First-principles data

Formula & Space group & System & Theory & Remark & Result \\
\hline
MgZrPd2 & Cmmm, No. 65 & biaxially strained by +1.5% in the (100) plane & PET-OMAD-S (machine-learned potential) & doubtful: it relaxed to a cell whose proportions differ from the given one's by over 8% & strain energy 2.743 meV atom⁻¹; mean in-plane stress (negative in compression) 1.710 GPa \\
LiNbO3-type ZnTiO3 & R3c, No. 161 & [0001]–[1-100] shear strain: +2.25% & MACE-MPA-0 (machine-learned potential) & - & strain energy 0.899 meV atom⁻¹; shearing stress (τ) 1.185 GPa \\
V4N & Pm-3m, No. 221 & +1% biaxial strain parallel to (110), zero out-of-plane strain & MACE-MPA-0 (machine-learned potential) & - & strain energy 3.128 meV atom⁻¹; mean in-plane stress (negative in compression) 4.027 GPa \\
SiO2 & P2_12_12_1, No. 19 & biaxially strained by +1% in the (001) plane & MACE-MPA-0 (machine-learned potential) & - & strain energy 0.508 meV atom⁻¹; mean in-plane stress (negative in compression) 0.512 GPa \\
FeCo3Ni3 & P6_3/m, No. 176 & biaxially strained by -1.2% in the (0001) plane & MACE-MPA-0 (machine-learned potential) & - & strain energy 4.290 meV atom⁻¹; mean in-plane stress (negative in compression) -5.347 GPa \\
chalcopyrite AgInSe2 & I-42d, No. 122 & biaxially strained by -0.5% in the (110) plane & DFT-r2SCAN & - & strain energy 0.333 meV atom⁻¹; mean in-plane stress (negative in compression) -0.354 GPa \\
Tl3SeO4F & I4/mcm, No. 140 & -1.2% uniaxial deformation along [001] & CHGNet 0.3.0 (machine-learned potential) & - & strain energy 0.134 meV atom⁻¹; uniaxial stress (tension positive) -0.181 GPa \\
Hg2Zn3S2Te3 & R3m & +3% uniaxial strain along [1-100], other dimensions held & MACE-MPA-0 (machine-learned potential) & - & strain energy 4.810 meV atom⁻¹; uniaxial stress (tension positive) 1.656 GPa \\
Sb4S3 & R-3m, No. 166 & +2% biaxial strain parallel to (0001), zero out-of-plane strain & rev-vdW-DF2 & - & strain energy 7.697 meV atom⁻¹; mean in-plane stress (negative in compression) 2.309 GPa \\
ordered Sn0.2Ge0.8Te & Cm, No. 8 & +1% uniaxial deformation along [100] & CHGNet 0.3.0 (machine-learned potential) & doubtful & strain energy 0.159 meV atom⁻¹; uniaxial stress (tension positive) 0.071 GPa \\
L12 PdCu3 & Pm-3m, No. 221 & -1.5% uniaxial deformation along [110] & DFT-r2SCAN & - & strain energy 1.576 meV atom⁻¹; uniaxial stress (tension positive) -2.823 GPa \\
TiSb3P & Pm & +3% uniaxial strain along [010], other dimensions held & optPBE-vdW & doubtful & strain energy 6.068 meV atom⁻¹ \\
Mn5Fe & Cm, No. 8 & biaxially strained by +0.8% in the (100) plane & MEAM (force field) & - & strain energy 0.703 meV atom⁻¹; mean in-plane stress (negative in compression) 1.164 GPa \\
Al6N2P3As & P3m1, No. 156 & +2% biaxial strain parallel to (0001), zero out-of-plane strain & PET-OMat-S (machine-learned potential) & - & strain energy 8.731 meV atom⁻¹; mean in-plane stress (negative in compression) 3.833 GPa \\
C14H18Ag2Cl4N2 & C2/m, No. 12 & +3% biaxial strain parallel to (001), zero out-of-plane strain & r2SCAN+D3(BJ) & - & strain energy 1.683 meV atom⁻¹; mean in-plane stress (negative in compression) 0.736 GPa \\
Mg2Sc2Li & I4/mmm & +2% biaxial strain in the (100) plane & SevenNet-0 (machine-learned potential) & - & strain energy 1.741 meV atom⁻¹; mean in-plane stress (negative in compression) 0.686 GPa \\
ordered CsPbI0.75Cl2.25 & Pm, No. 6 & biaxially strained by +3% in the (100) plane & PET-OMat-S (machine-learned potential) & - & strain energy 3.504 meV atom⁻¹; mean in-plane stress (negative in compression) 0.425 GPa \\
Mo2VReS8 & Imm2, No. 44 & +2.4% biaxial strain parallel to (010), zero out-of-plane strain & r2SCAN+D3(BJ) & - & strain energy 17.16 meV atom⁻¹; mean in-plane stress (negative in compression) 6.379 GPa \\
CaGa4O7 & C2/c, No. 15 & [100]–[010] shear strain: +3% & PET-OMat-S+D3(BJ) (machine-learned potential) & - & strain energy 0.808 meV atom⁻¹; shearing stress (τ) 0.606 GPa \\
Sb2SSeTe & C2/m, No. 12 & -3% biaxial strain parallel to (100), zero out-of-plane strain & PET-OMat-S+D3(BJ) (machine-learned potential) & - & strain energy 15.51 meV atom⁻¹; mean in-plane stress (negative in compression) -3.260 GPa \\
CuInSi2O6 & R3 & -0.5% biaxial strain in the (0001) plane & DFT-PBEsol & - & strain energy 0.786 meV atom⁻¹; mean in-plane stress (negative in compression) -2.244 GPa \\
Ba2Pd6GaAs & R-3m, No. 166 & -1% uniaxial deformation along [0001] & MACE-MPA-0 (machine-learned potential) & - & strain energy 0.286 meV atom⁻¹; uniaxial stress (tension positive) -0.409 GPa \\
Bi2TeO6 & Cmce & -2% biaxial strain in the (100) plane & MACE-MPA-0+D3(BJ) (machine-learned potential) & - & strain energy 7.635 meV atom⁻¹; mean in-plane stress (negative in compression) -4.544 GPa \\
RbKSrCr2O8 & R3m & +1.5% biaxial strain in the (0001) plane & DFT-r2SCAN & - & strain energy 1.675 meV atom⁻¹; mean in-plane stress (negative in compression) 1.133 GPa \\
NaLa2TaO6 & P21/c & +2.4% biaxial strain in the (100) plane & DFT-PBEsol & - & strain energy 9.115 meV atom⁻¹; mean in-plane stress (negative in compression) 4.568 GPa \\
ordered Cd0.625Hg0.375S & P3m1, No. 156 & biaxially strained by +1.6% in the (11-20) plane & DFT-PBEsol & - & strain energy 2.951 meV atom⁻¹; mean in-plane stress (negative in compression) 1.293 GPa \\
Ge2SiN4 & Fd-3m, No. 227 & -2.25% biaxial strain parallel to (001), zero out-of-plane strain & DFT (LDA) & - & strain energy 19.29 meV atom⁻¹; mean in-plane stress (negative in compression) -15.87 GPa \\
Cd3Hg2ZnTe6 & Cm, No. 8 & biaxially strained by -1.5% in the (001) plane & Stillinger-Weber (force field) & - & strain energy 3.546 meV atom⁻¹; mean in-plane stress (negative in compression) -1.162 GPa \\
C14H12N2O4 & P-1, No. 2 & +1.6% biaxial strain parallel to (001), zero out-of-plane strain & PET-OMAD-S+D3(BJ) (machine-learned potential) & - & strain energy 0.822 meV atom⁻¹; mean in-plane stress (negative in compression) 0.874 GPa \\
ordered Hf0.75Zr0.25O2 & P-4m2, No. 115 & biaxially strained by -1% in the (110) plane & MACE-MPA-0 (machine-learned potential) & - & strain energy 2.893 meV atom⁻¹; mean in-plane stress (negative in compression) -4.174 GPa \\
NiCo3Si8 & Cmmm, No. 65 & biaxially strained by -1.6% in the (001) plane & PET-OMAD-S (machine-learned potential) & - & strain energy 6.622 meV atom⁻¹; mean in-plane stress (negative in compression) -5.480 GPa \\
ordered ZrS0.2Se1.8 & P3m1, No. 156 & biaxially strained by -2% in the (0001) plane & rVV10 & - & strain energy 8.562 meV atom⁻¹; mean in-plane stress (negative in compression) -2.753 GPa \\